BeAlSiP3 (Cc) was studied in PET-OMat-S+D3(BJ) (machine-learned potential), where its elastic Debye temperature equals 618.9 K.